{"formula": "orthorhombic Al3Te3I", "sg": "#62", "case": "evaluated at temperature T = 300 K", "xc": "r2SCAN+rVV10", "phonon frequency at which cumulative κ_lat reaches 50% of the total [cm⁻¹]": 47, "phonon frequency at which cumulative κ_lat reaches 90% of the total [cm⁻¹]": 92}
{"formula": "tetragonal ordered Sr0.5Ca0.5TiN2", "sg": "#99", "case": "evaluated at temperature T = 300 K", "xc": "r2SCAN", "phonon frequency at which cumulative κ_lat reaches 50% of the total [cm⁻¹]": 128, "phonon frequency at which cumulative κ_lat reaches 90% of the total [cm⁻¹]": 533}
{"formula": "orthorhombic barium lanthanum indium sulfide Ba2LaInS5", "sg": "#36", "case": "evaluated at temperature T = 600 K", "xc": "r2SCAN+rVV10", "phonon frequency at which cumulative κ_lat reaches 50% of the total [cm⁻¹]": 51, "phonon frequency at which cumulative κ_lat reaches 90% of the total [cm⁻¹]": 117}
{"formula": "hexagonal MgLa4Si3O13", "sg": "#173", "case": "evaluated at temperature T = 300 K", "xc": "r2SCAN", "phonon frequency at which cumulative κ_lat reaches 50% of the total [cm⁻¹]": 49, "phonon frequency at which cumulative κ_lat reaches 90% of the total [cm⁻¹]": 174}
{"formula": "monoclinic rubidium chromium vanadium oxide RbCrV2O7", "sg": "#13", "case": "evaluated at temperature T = 600 K", "xc": "r2SCAN+U", "phonon frequency at which cumulative κ_lat reaches 50% of the total [cm⁻¹]": 63, "phonon frequency at which cumulative κ_lat reaches 90% of the total [cm⁻¹]": 371}
{"formula": "triclinic CaGe2O5", "sg": "#2", "case": "evaluated at temperature T = 600 K", "xc": "r2SCAN", "phonon frequency at which cumulative κ_lat reaches 50% of the total [cm⁻¹]": 82, "phonon frequency at which cumulative κ_lat reaches 90% of the total [cm⁻¹]": 273}
{"formula": "orthorhombic AlFeO3", "case": "evaluated at temperature T = 600 K", "xc": "r2SCAN+U", "phonon frequency at which cumulative κ_lat reaches 50% of the total [cm⁻¹]": 82, "phonon frequency at which cumulative κ_lat reaches 90% of the total [cm⁻¹]": 221}
{"formula": "tetragonal ordered Sr0.5Ca0.5Te2", "sg": "#125", "case": "evaluated at temperature T = 300 K", "xc": "r2SCAN+rVV10", "phonon frequency at which cumulative κ_lat reaches 50% of the total [cm⁻¹]": 39, "phonon frequency at which cumulative κ_lat reaches 90% of the total [cm⁻¹]": 79}
{"formula": "Al5C3N", "sg": "P63/mmc", "case": "at 300 K", "xc": "r2SCAN", "phonon frequency at which cumulative κ_lat reaches 50% of the total [cm⁻¹]": 154, "phonon frequency at which cumulative κ_lat reaches 90% of the total [cm⁻¹]": 392}
{"formula": "monoclinic WO3", "sg": "#14", "case": "evaluated at temperature T = 600 K", "xc": "r2SCAN", "phonon frequency at which cumulative κ_lat reaches 50% of the total [cm⁻¹]": 83, "phonon frequency at which cumulative κ_lat reaches 90% of the total [cm⁻¹]": 391}
{"formula": "trigonal Li-Ce-Bi compound Li3CeBi2", "sg": "#164", "case": "evaluated at temperature T = 300 K", "xc": "r2SCAN", "phonon frequency at which cumulative κ_lat reaches 50% of the total [cm⁻¹]": 42, "phonon frequency at which cumulative κ_lat reaches 90% of the total [cm⁻¹]": 71}
{"formula": "Cs2Y2PaSe6", "sg": "C2/m", "case": "at 600 K", "xc": "r2SCAN+rVV10", "phonon frequency at which cumulative κ_lat reaches 50% of the total [cm⁻¹]": 33, "phonon frequency at which cumulative κ_lat reaches 90% of the total [cm⁻¹]": 117}
{"formula": "LaPtSbO6", "sg": "P312", "case": "at 600 K", "xc": "r2SCAN", "phonon frequency at which cumulative κ_lat reaches 50% of the total [cm⁻¹]": 66, "phonon frequency at which cumulative κ_lat reaches 90% of the total [cm⁻¹]": 172}
{"formula": "orthorhombic zinc beryllium selenide ZnBeSe2", "sg": "#31", "case": "evaluated at temperature T = 600 K", "xc": "r2SCAN", "phonon frequency at which cumulative κ_lat reaches 50% of the total [cm⁻¹]": 50, "phonon frequency at which cumulative κ_lat reaches 90% of the total [cm⁻¹]": 132}
{"formula": "In2SiO5", "sg": "Pnnm", "case": "at 600 K", "xc": "r2SCAN", "phonon frequency at which cumulative κ_lat reaches 50% of the total [cm⁻¹]": 53, "phonon frequency at which cumulative κ_lat reaches 90% of the total [cm⁻¹]": 154}
{"formula": "monoclinic ordered MgSiAs0.5P1.5", "sg": "#5", "case": "evaluated at temperature T = 300 K", "xc": "r2SCAN", "phonon frequency at which cumulative κ_lat reaches 50% of the total [cm⁻¹]": 58, "phonon frequency at which cumulative κ_lat reaches 90% of the total [cm⁻¹]": 153}
{"formula": "tetragonal CuK2Cs4Si2O8", "sg": "#136", "case": "evaluated at temperature T = 300 K", "xc": "r2SCAN", "phonon frequency at which cumulative κ_lat reaches 50% of the total [cm⁻¹]": 36, "phonon frequency at which cumulative κ_lat reaches 90% of the total [cm⁻¹]": 205}
{"formula": "triclinic tungsten chloride WCl3", "sg": "#1", "case": "evaluated at temperature T = 300 K", "xc": "r2SCAN+U+rVV10", "phonon frequency at which cumulative κ_lat reaches 50% of the total [cm⁻¹]": 24, "phonon frequency at which cumulative κ_lat reaches 90% of the total [cm⁻¹]": 35}
{"formula": "Gd3AlVS7", "sg": "P63", "case": "at 300 K", "xc": "r2SCAN", "phonon frequency at which cumulative κ_lat reaches 50% of the total [cm⁻¹]": 36, "phonon frequency at which cumulative κ_lat reaches 90% of the total [cm⁻¹]": 118}
{"formula": "rhombohedral MnCN2", "sg": "#166", "case": "evaluated at temperature T = 300 K", "xc": "r2SCAN", "phonon frequency at which cumulative κ_lat reaches 50% of the total [cm⁻¹]": 93, "phonon frequency at which cumulative κ_lat reaches 90% of the total [cm⁻¹]": 225}
{"formula": "rhombohedral gadolinium bismuth oxide Gd6BiO12", "sg": "#148", "case": "evaluated at temperature T = 300 K", "xc": "r2SCAN", "phonon frequency at which cumulative κ_lat reaches 50% of the total [cm⁻¹]": 54, "phonon frequency at which cumulative κ_lat reaches 90% of the total [cm⁻¹]": 127}
{"formula": "cubic Si3As4", "sg": "#215", "case": "evaluated at temperature T = 300 K", "xc": "r2SCAN", "phonon frequency at which cumulative κ_lat reaches 50% of the total [cm⁻¹]": 69, "phonon frequency at which cumulative κ_lat reaches 90% of the total [cm⁻¹]": 140}
{"formula": "rhombohedral magnesium manganese indium sulfide MgMnIn4S8", "sg": "#160", "case": "evaluated at temperature T = 300 K", "xc": "r2SCAN", "phonon frequency at which cumulative κ_lat reaches 50% of the total [cm⁻¹]": 31, "phonon frequency at which cumulative κ_lat reaches 90% of the total [cm⁻¹]": 74}
{"formula": "LiNdP4N8", "sg": "Pnma", "case": "at 600 K", "xc": "r2SCAN", "phonon frequency at which cumulative κ_lat reaches 50% of the total [cm⁻¹]": 73, "phonon frequency at which cumulative κ_lat reaches 90% of the total [cm⁻¹]": 345}